DFT results

r²SCAN+rVV10 predicts that single-layer SnS2 stacked on polar single-layer CuBiP2S6 (commensurate √3×√3/1×1 stack, 30° relative rotation, matching strain applied to the polar layer, its dipole moment directed away from SnS2, which faces its copper-free side) (remark: not checked against measurements) has an interlayer binding energy of 14.78 meV/Å², an interlayer separation measured between the facing planes of atoms of 3.130 angstrom, a V(top vacuum) − V(bottom vacuum) of -0.338 V and a transferred electron density Δn from the polar layer to SnS2 of 2.02 ×10¹² cm⁻².
LC-ωPBE-D3(BJ)/SMD//B3LYP-D4 predicts that the oxidation of the Cd–S bond in the CdS cluster model Cd(OH)(H2O)2-SH by Br2 in aqueous solution (explicit solvation by 3 extra waters, 1 molar etchant, oxidation in more than one elementary step) (remark: this method missed its lab check; the change with temperature is unreliable; the metal has fewer neighbors than in many solids, so may react far more easily than its film; the metal may hold too few waters; ωB97M-V's barriers on metals are below measured ones) has a log₁₀(k_TST/s⁻¹) per bond (80 °C, [etchant] = 1 M) of 6.7.